- clean MgO(100) surface, etch step COF2(g) → COF (on 1 Mg and 1 O) + F (on 2 Mg), with the surface's Mg-O parted (COF2 breaking its C-F bond), A_cell = 1.41 nm²: r2SCAN+rVV10 (remark: the product is barely a minimum) zero-point correction to the reaction energy (from the separated reactants to the product) 0.03 eV
- transition state in the aqueous cleavage of the Si-O bond of Si(CH3)2(OH)-OSiH3 (a cluster model of a low-k organosilicate) by H3PO4 with H3O⁺, 3 further explicit waters, etchant at 1 mol/L, its parts already together, direct path with no adduct; at this point: Si-O forms, Si-O breaks and 2 H transfers: ωB97M-V/SMD//B3LYP-D4 Si-O Wiberg bond order (bond to the leaving group) 0.42, intrinsic atomic orbital charge on the central Si 1.64 e, intrinsic atomic orbital charge on the leaving O -0.92 e, Si-O Wiberg bond order (forming bond) 0.38
- zinc blende GaAs, (Hᵢ + V_Ga) complex, μ_tot(q = -1) = 1 μB, μ_tot(q = -2) = 0 μB: HISS (remark: such values missed their lab check) emission width at 0 K (electron capture at charge -1) 0.18 eV
- low quartz (SiO₂), (Ge_Si + C_O) complex, ground-state structure at each charge state q: r²SCAN (remark: not checked against measurements) transition level above valence band (0/-1) 3.81 eV, pressure coefficient of the transition level's height above the valence band (0/-1) -5 meV/GPa, pressure coefficient of the transition level's depth below the conduction band (0/-1) 98 meV/GPa
- MgZn3Se4 (P-43m), Sr on Zn's site, an ordered alloy: DD-RSH-CAM (remark: a charge may not be stable) highest stable charge 2 e, lowest stable charge 0.00 e
- monoclinic Ga₂O₃, (Hᵢ + V_Ga) complex, Ga site with 4 O ligands, mean bond length 1.84 Å, net spin moment 2 μB when the charge is 0 and 1 μB when it is -1, metastable geometry at charge 0: HISS (remark: one charge is never the lowest (negative U); the spin is unsure) mass-weighted displacement ΔQ between the charge states (0/-1) 2.78 amu^½ Å, largest displacement of an atom between the charge states (0/-1) 0.23 Å
- HCOOH adsorbed on GaN(0001) with NH₂ on 3/4 of the top Ga atoms and NH₃ on the remaining 1/4, coverage 0.95 per nm², reacted: split into CHO2 (unbound) and H (on N), 1 O-H bond opened: RPBE-D3//r2SCAN+rVV10 (remark: not checked against measurements; the slab has an unscreened polarization field; other products may be lower) reactive adsorption energy from the gas (negative if exothermic) -0.78 eV
- the aqueous cleavage of the Si-Si bond of SiHF-Si on an edge of a ten-atom cage cut from silicon and capped with H, as on a (100) face (a cluster model of silicon) by water (helped by NH3), 3 further explicit waters, etchant at 1 mol/L, associative path: ωB97M-V/SMD//B3LYP-D4 (remark: this method missed its lab check; no saddle was found, so a constrained structure stands in for it) electronic energy of the second transition state relative to the separated reactants (Si-Si breaks) -40.0 kJ/mol
- the reaction RhCl(CO)* → RhCl* + CO* on Rh(211) precovered with 15.0 O per nm², 1.07 nm² cell: optB88-vdW//rev-vdW-DF2 (remark: this method puts whole depositions too far uphill; the surface itself rearranges; the layer rearranges into a higher form than its reference, and a lower one may exist; an adsorbed state may be short-lived; the search may have missed a lower arrangement of the layer) reaction energy (each species adsorbed separately) 0.69 eV
- amorphous In-Ga-Zn oxide (In:Ga:Zn = 2:3:1), O atom (bonded to 1 In, 2 Ga and 1 Zn; to 1 In and 2 Ga without the defect; 3.55 Å from the defect) at an O vacancy holding one H (charge +1; as H on metal; the missing O was bonded to 2 Ga and 1 Zn; nearest metals Ga at 1.7 Å, Zn at 2.2 Å, Ga at 2.2 Å, Zn at 2.8 Å and Ga at 3.2 Å): LAK on r2SCAN geometries (remark: such values missed their lab check; a learned potential made the glass; includes a lasting rearrangement of the glass) quadrupole coupling C_Q of ¹⁷O 3.16 MHz
- clean Ni(111) single-crystal surface, ordered monolayer of the alkyne C12H5F17 (R-C≡CH → RCC* + ½ H2, R = 1H,1H,2H,2H-perfluorodecyl), molecules packed at 3.21 per nm², 1 to a cell: optB88-vdW on rev-vdW-DF2 geometries (remark: this kind of calculation missed its lab check; such changes were mostly too negative; noisy by about 0.05 eV) change in work function on coating -0.06 eV
- amorphous In-Ga-Zn oxide (In:Ga:Zn = 2:1:3), Zn atom (bonded to 4 O at 1.91 to 2.04 Å), defect-free, quenched sample 5: LAK on r2SCAN geometries (remark: such values missed their lab check; a learned potential made the glass) quadrupole coupling C_Q of ⁶⁷Zn -19.8 MHz
- 3C-SiC (F-43m), Co on Si's site, 3C polytype, charge -1, spin 2, about D2d symmetry, nucleus: Co with 4 C at 1.99 Å, part of the defect and with the most spin: DD-PBE0 on HSE06 geometries (remark: not checked against measurements) quadrupole coupling eQVzz/h of ⁵⁹Co 182 MHz
- inverse spinel Zn₂SnO₄ (P4₁22, tetragonal), Ni_Zn, Wyckoff 4a site, 6-fold coordinated by O, mean neighbour distance 2.13 Å: HSE06 (remark: this method missed its lab check on levels) emission width at 300 K (electron capture at charge +1) 0.74 eV
- clean TiN(100), Si atom (bonded to C and 3 Cl, and to N of the surface) of intact adsorbed SiMeCl3, at a coverage of 0.86/nm²: PBEsol ΔSCF on r2SCAN+rVV10 geometries (remark: not checked against measurements; at best metastable, as a reacted form is lower) core-level Si 2p3/2 binding-energy shift (relative to Si bonded to C and 3 Cl in gaseous SiMeCl3, after adding the adsorbate-free surface's work function) -3.86 eV
- reaction Al(CH3CH(CH2)CH3)2(Cp)* → Al(CH3CH(CH2)CH3)(Cp)* + CH3CH(CH2)CH3* on Al/Cu-terminated η2-CuAl(001) (axes b < c < a): optB88-vdW//rev-vdW-DF2 (remark: the same calculation in rev-vdW-DF2 missed its lab check) energy of the transition state relative to the gas-phase reactant -1.75 eV
- uncovered (100) face of copper, band of the antisymmetric C-H stretch of CH3 bonded to N (2 modes per cell) at the reacting site after the step SiMe3(NMe2) → SiMe3* + NMe2*, 1.0 nm² per periodic cell: rev-vdW-DF2 (remark: the product may have lower forms) mean length of the stretching bonds 1.109 Å
- baddeleyite (ZrO₂), Ga_Zr, charge +2, spin 3/2, about C1 symmetry, nucleus: O with 3 Zr at 2.09 to 2.17 Å and 1 O at 2.30 Å, 5.15 Å from the atom with the most spin: r2SCAN on HSE06 geometries (remark: a lower, rearranged state exists; in a test radical the isotropic part was over 25% off the all-electron value) isotropic ¹⁷O hyperfine coupling a -20.3 MHz, axial ¹⁷O hyperfine coupling b (A∥ = a + 2b) -16.6 MHz
- amorphous Si4O5N2, reaction Si-N + HBr → Si-Br + H-N of one molecule with one Si-N bond, at one 1.73 Å bond picked as typical, with the attacked Si bonded to 2 O and 2 N, and the leaving N to 3 Si at angles of 107° and 129° to the bond: r2SCAN+rVV10 (remark: not checked against measurements; a learned potential made the glass) energy of the molecule beside the bond before it reacts (relative to the free gas and the empty glass) -0.43 eV
- amorphous In-Ga-O with In:Ga = 3:1, In atom (bonded to 5 O at 2.07 to 2.26 Å) (the lower in coupling of 2 such), quenched sample no. 8, free of defects: LAK on r2SCAN geometries (remark: such values missed their lab check, which had only other elements; a learned potential made the glass) quadrupole coupling C_Q of ¹¹⁵In -198 MHz
- amorphous In-Ga-O with In:Ga = 1:2, O vacancy holding one H (charge 0; as H on metal; the missing O was bonded to 2 In and 2 Ga; nearest metals Ga at 1.8 Å, In at 2.0 Å, In at 2.3 Å, Ga at 2.5 Å and Ga at 3.7 Å): HSE06 on r2SCAN geometries (remark: not checked against measurements; a learned potential made the glass; it may ionize in a larger cell; this form is never the stable one in HSE06) standard deviation of the whole ESR pattern from In, Ga and H hyperfine splittings 158.4 mT, standard deviation of the whole ESR pattern from In, Ga and H hyperfine splittings (without the nucleus that adds most) 30.7 mT, participation ratio of the spin (as a share of a cell of about 180 atoms) 0.020
- hydroxylated α-Al₂O₃(0001) (15.3 bridging OH/nm²), band of the skeletal bend at CH bonded to two C (the 3rd highest in wavenumber of 4 such; one mode per cell) at the reacting site after the step O-H* + SiPh(OMe)3 → O-SiPh(OMe)2* + MeOH, 1.4 nm² per periodic cell: rev-vdW-DF2 (remark: not checked against measurements; the product may have lower forms) infrared intensity (per cell, field normal to the surface) 0.4 km/mol
- the reactant complex of the gas-phase abstraction WO2Cl2 + SiCl3 → WO2Cl + SiCl4, doublet: PW6B95-D3(BJ)//ωB97X-D3(BJ) (remark: not checked against measurements; strong spin-orbit coupling is left out) enthalpy at 298 K relative to the separated reactants -17.6 kJ/mol
- ordered In₀.₁₂₅Al₀.₈₇₅N (Cm, monoclinic), K_Al, ordered-alloy cell, site 2a, N coordination number 4, mean interatomic distance to these N atoms 1.91 Å: HSE06 (remark: a lower state may be missing; the host's gap may be too narrow) transition level above valence band (+1/0) 0.88 eV, transition level below conduction band (+1/0) 3.66 eV, transition level above valence band (0/-1) 1.35 eV, transition level below conduction band (0/-1) 3.19 eV
- HCHO(ads) → HCO(ads) + H(ads) on Ru(0001) with 1.3 nm⁻² of preadsorbed 2,4-dimethylpentadienyl, 1.59 nm² cell, dmpd: 2,4-dimethylpentadienyl: rev-vdW-DF2 (remark: not checked against measurements; an adsorbed state may be short-lived) reaction energy (each species adsorbed separately) -0.33 eV
- a bilayer of α-In2Se3-type In2S3 (fourfold side down) on α-In2Se3-type In2S3 (fourfold side up) in AcBbA BcCaB stacking, at -2% biaxial strain, sites lettered from the bottom, anions in capitals: rev-vdW-DF2 with spin-orbit coupling (remark: not checked against measurements; a layer's own planes slip at some shifts, so it may keep its form only by symmetry) mean electrostatic potential at the upper layer's atoms minus the lower's -0.6 mV
- Mo₂C (Pbcn, orthorhombic), Rh_C, Δμ_i ≤ 0 and vacancy E_f ≥ 0 as the only bounds on the rich limits, no limits from other compounds: r²SCAN (remark: not checked against measurements) solution energy (Mo-rich, Rh from bulk Rh) 4.21 eV, solution energy (C-rich, Rh from bulk Rh) 4.72 eV
- Zn₂SnO₄ (P₄₁₂₂) doped with 1.5×10^21 cm^-3 W on Zn sites (6.25% substitution), charge-neutral periodic doping, site bonded to 6 oxygen atoms, cell fixed to the undoped r2SCAN lattice, dopant site symmetry 2, no spin-orbit interaction: r²SCAN (remark: not checked against measurements) Fermi level above the conduction band edge (undoped host with as many electrons in jellium) 1.388 eV
- gas-phase dissociative ionization e⁻ + SbCl2(OSiMe3) → SbCl(OSiMe3)⁺ + Cl + 2 e⁻: r2SCAN-D4//ωB97X-D3(BJ) (remark: not checked against measurements) thermochemical threshold energy at 0 K 10.96 eV
- freestanding anatase-phase (I41/amd) TiO₂ nanosheet with (101) faces and 6 cation layers, 2×1 cell, bare, 1 Al on Ti sites and 1 F on O sites per 39 Å² cell, dopants in the middle layers: PBEsol on r2SCAN+rVV10 geometries (remark: not checked against measurements) solution energy (taking up corundum and HF and giving off rutile TiO2 and H2O) -0.225 eV per Al, magnitude of the change on doping in the vacuum-level step 0.08 eV
- surface-fluorinated (-111)-oriented monoclinic HfO₂ (fluorine areal density 18.3 nm⁻²), surface Hf atom (bonded to 3 O and 4 F, and to O of the adsorbate; 2.1 Å below the adsorbate-free surface's top heavy atom) beside intact adsorbed CoCp(CO)2, at a coverage of 0.76/nm²: r2SCAN ΔSCF on r2SCAN+rVV10 geometries (remark: its lab check passed, but had no case like this; the surface is metastable, as it has a lower form; a bond of the surface opens; less sure for a transition metal in a compound) initial-state part of the Hf 4f7/2 shift (relative to the substrate's own line) 0.74 eV
- amorphous oxide with a metal composition of In:Ga:Zn = 3:1:2, O atom (bonded to 1 In, 1 Ga and 1 Zn; 2.63 Å from the defect) at two interstitial H from a split H2 (charge 0; as one H on metal and a hydroxyl; the metals nearest to either H are Zn at 1.6 Å, Zn at 1.9 Å, Ga at 2.3 Å, Zn at 2.5 Å and In at 2.7 Å): r²SCAN (remark: such values missed their lab check; a learned potential made the glass; includes a lasting rearrangement of the glass) quadrupole coupling C_Q of ¹⁷O 4.62 MHz, field-gradient asymmetry η 0.29